Simulation summary

Calculations on a two-dimensional crystal of Mg2Cd2I5Cl3 (strained +2% along both in-plane axes) with LDA yield an EA of 4.07 eV.
With rSCAN, we obtain for a two-dimensional crystal of SnGeSeTe (-1.6% in-plane uniaxial strain perpendicular to the shortest lattice vector) (remark: doubtful) an EA of 3.18 eV.
Calculations on a two-dimensional crystal of GeSe (germanium selenide) (+1.5% uniaxial strain along the shortest lattice vector) with PBEsol yield an EA of 3.54 eV.
With PBEsol, we obtain for a two-dimensional crystal of Bi2GaSbTe6 an EA of 4.81 eV.
With r2SCAN, we obtain for a two-dimensional crystal of InTe (indium monotelluride) an EA of 3.76 eV.
With HSE06, we obtain for a two-dimensional crystal of AlB3N2P2 (strained +3% along both in-plane axes) (remark: doubtful) an EA of 3.25 eV.
With HSE06@PBE, we obtain for a two-dimensional crystal of WMoS4 (+2% in-plane uniaxial strain perpendicular to the shortest lattice vector) an EA of 3.89 eV.
With PBE, we obtain for a two-dimensional crystal of MoO2 (molybdenum dioxide) an EA of 5.78 eV.
With HSE06@PBE, we obtain for a sheet of LiBr an EA of 1.69 eV.
Calculations on a two-dimensional crystal of Mg2PBr with PBEsol (remark: doubtful) yield an EA of 3.66 eV.
Calculations on a two-dimensional crystal of SnS (tin monosulfide) with PBE yield an EA of 3.13 eV.
With HSE06, we obtain for a two-dimensional crystal of ZnS (zinc sulphide) an EA of 2.93 eV.